Crystal  Case  Method  Remark  Result
hydroxylated (0001) surface of hexagonal La2O3 with 10.0 OH groups per nm²  reaction O-H* + HfCl4 → O-HfCl3* + HCl, A = 1.20 nm² per cell  r²SCAN+rVV10  other bonds change too; the slab has a lower form; the surface has many forms, and lower ones may exist  length of the new Hf-O bond in the product 1.99 Å
amorphous Ta2O5 surface with 4.7 OH groups per nm² after chemisorption of Mo(CO)6 as Mo(CO)5* with elimination of CO  reaction Mo(CO)5* + H2 → Mo(CO)5(H2) (which leaves the surface), A = 1.27 nm² per cell  r²SCAN+rVV10  one patch of a glass that a learned potential made; the slab has a lower form  Mo–H separation at the saddle point for the bond that forms 2.51 Å; dTS(Mo–O) of the bond cleaved in the reaction 2.98 Å; lower bound on the saddle-point imaginary frequency 140 cm⁻¹; ΔE_ZPE of the transition state with respect to the isolated reactants 0.03 eV
NH3 adsorbed on bare GaSb(110)  coverage 0.63 per nm², intact  r²SCAN+rVV10  this method missed its lab check  adsorption energy, defined as E(adsorbate/surface) − E(surface) − E(free adsorbate) -1.22 eV
amorphous Si2N2O  reaction Si-O + NH3 → Si-NH2 + H-O of one molecule with one Si-O bond, at one 1.67 Å bond picked for a low product, with the attacked Si bonded to 2 O and 2 N, and the leaving O to 2 Si at an angle of 89° to the bond  PBE0-D3(BJ) on r²SCAN+rVV10 geometries  a learned potential made the glass; a higher saddle may lie on the way  theoretical Γ-point band gap of the cell at the transition state 4.98 eV
CH3C(C)CC(CH)CH3* dissociation into CH3C(C)CCCH3* and CH* on Ru(10-11)  -  RPBE//rev-vdW-DF2  -  activation barrier relative to the adsorbed reactant 0.69 eV
amorphous InGaZnO4 with a low mass density of 5.53 g cm⁻³  O atom (bonded to 1 In and 3 Zn; 3.23 Å from the defect) at interstitial H (charge -1; as H on metal; nearest metals Zn at 1.7 Å, Zn at 1.7 Å, Ga at 3.3 Å, Zn at 3.5 Å and In at 3.7 Å)  LAK on r²SCAN geometries  such values missed their lab check; a learned potential made the glass; usually not the lowest form at this charge  ¹⁷O quadrupole coupling C_Q (eQV_zz/h) 2.24 MHz
amorphous In-Ga-Zn oxide (In:Ga:Zn = 2:1:1)  In atom (bonded to 6 O; 3.91 Å from the defect) at an O vacancy (charge 0; the missing O was bonded to 1 In, 1 Ga and 1 Zn; nearest metals Ga at 1.5 Å, In at 1.9 Å, Zn at 2.5 Å, Ga at 3.4 Å and Zn at 3.5 Å)  r²SCAN  not checked against measurements; a learned potential made the glass; with the core hole its sign may differ  initial-state ΔBE(In 1s) vs. the In mean in the defect-free film 0.37 eV; initial-state chemical shift of the In 1s XPS binding energy from the same atom's defect-free value -0.10 eV
a-InGaZnO (In:Ga:Zn = 3:1:2)  O atom (bonded to 2 In and 2 Zn at 1.97 to 2.15 Å), no defects, quench #6  HSE06 on r²SCAN geometries  such values missed their lab check; a learned potential made the glass  ¹⁷O quadrupole coupling C_Q (eQV_zz/h) 1.33 MHz